Simulation summary

cubic Hf-Pd-Cu compound HfPdCu4 in F-43m, #216 by PBEsol => volume per atom 13.1 A^3/atom